Simulation summary

According to HSE06+D3, orthorhombic AgNCO (Cmcm) (biaxial ε_∥ = -1%, (100) plane) (remark: doubtful: it relaxed to a cell whose proportions differ from the given one's by over 8%) has a volume of 16.0 Å³/atom.

According to DFT (PBEsol), rhombohedral LiThNS (R-3m) has a hole mass (harmonic mean over directions) of 1.035 m_e, a shear modulus (Hill average) of 50.44 GPa, a Young's modulus (Hill average) of 128.0 GPa, an elastic constant C11 of 175.5 GPa and an elastic constant C12 of 80.63 GPa.

At the DFT (PBEsol) level, monoclinic GaAl3PAs3 (Cm) ((010) biaxial strain, ε_∥ = -1.5%, ε_⊥ = 0) (remark: without LO-TO splitting) shows a highest zone-center phonon frequency of 431 cm-1.

According to DFT (r2SCAN), trigonal In7Sb2 (P-31m) (remark: without LO-TO splitting) has a highest zone-center phonon frequency of 94 cm-1.

At the DFT (r2SCAN) level, orthorhombic KBaI3 (Cmcm) shows a mean electron effective mass of 0.75 m_e.

According to DFT (r2SCAN), monoclinic K2HfBr6 (C2/m) (constrained to the Tl2HfBr6 lattice) (remark: without LO-TO splitting) has a highest zone-center phonon frequency of 204 cm-1.

According to r²SCAN+rVV10, MnPt2Ni9 (P-3m1) (remark: doubtful: it includes the strain energy of another functional's geometry) has an energy of mixing from MnNi3 and PtNi3 in the Pm-3m structure of -3.768 meV/atom.

At the SevenNet-l3i5 (machine-learned potential) level, rhombohedral MgLa2TiO6 (R-3) shows a formation energy of -3.27 eV/atom.

According to DFT (r2SCAN), cubic NbFe4Au (F-43m) has a density of 10.51 g/cm³, a mean distance to the nearest neighbour of 2.555 Å, a lattice constant a of 6.872 Å and a mean distance from the Nb site to its 16 nearest neighbours of 2.879 Å.

According to PET-OMAD-S (machine-learned potential), trigonal SiGe (P3m1) has a volume of 21.2 Å³/atom.

According to DFT (PBEsol), orthorhombic Al5N2As3 (Imm2) has a volume of 16.8 Å³/atom.

According to vdW-DF, GaAuBi2 (R3m) has an elastic constant C13 of 30.05 GPa, an elastic constant C33 of 49.73 GPa, an elastic constant C44 of 2.51 GPa, a Poisson's ratio (Hill average) of 0.443, a longitudinal speed of sound in a polycrystal of 2.219 km/s and a transverse speed of sound in a polycrystal of 0.712 km/s.

At the AM05 level, tetragonal ScHf2Cu3 (P4/mmm) (constrained to the ScHf2Rh3 lattice) shows a density of states within about 0.2 eV of the Fermi level of 1.169 states/eV per atom.

According to DFT (LDA), monoclinic Pb4Cd2Se3S3 (C2) (remark: doubtful: the gap is so narrow that the bands may be inverted) has a mean electron effective mass of 0.17 m_e.

According to DFT (LDA), monoclinic Cd4SSe3 (Pm) (biaxial ε_∥ = +1.6%, (001) plane) has an energy relative to the unstrained cell of 3.024 meV/atom and a mean in-plane stress, positive in tension of 1.248 GPa.

According to DFT (PBEsol), orthorhombic V3Mn6ZnCd2 (Cmmm) (remark: doubtful) has a computed band gap of 0.00 eV.